Computed values

PBEsol predicts that TaNbVW (#216) (remark: without LO-TO splitting) has a highest phonon wavenumber at q = 0 (without LO–TO splitting) of 249 cm^-1.

HSE06 predicts that La3Tl3S3TeSe2 (#8) (strained +3.6% in shear between [100] and [010]) has a calculated minimum direct energy gap of 2.520 eV, a strain energy of 2.970 meV atom⁻¹ and a shearing stress of 0.823 GPa.

r2SCAN predicts that ZrSe (Cmcm) has a theoretical density of 7.074 g/cc, an average distance from each atom to its closest neighbor of 2.755 Å, a lattice constant a of 3.521 Å, a lattice parameter b of 6.109 Å, a c of 7.428 Å and an average nearest-neighbor distance at the 8-coordinate Zr site of 2.946 Å.

r2SCAN predicts that CsIrTe2 (#166) (uniaxially strained by +1.5% along [0001]) has a static dielectric constant ε_0 of 13.4.

WC gives LaCoCu2 (#160) an electronic DOS in a window of about ±0.2 eV centered on the Fermi energy of 0.907 states/eV per atom and an average v_F of 2.745 10⁵ m/s.

r2SCAN+D3(BJ)-ATM gives RbLiBr2 (Immm) (at 4.5 GPa) a static dielectric constant ε_0 of 4.9.

LDA predicts that Al3GaS4Se2 (Cm) has an average volume per atom of 23.3 A^3/atom.

r2SCAN gives Y4Hg3Zn (P4/mmm) (at 8 GPa) a lattice constant a of 3.546 Å, a c of 14.32 Å, a theoretical density of 9.427 g/cc, an average distance from each atom to its closest neighbor of 3.066 Å and a mean first-shell distance at the Y site of 3.095 Å.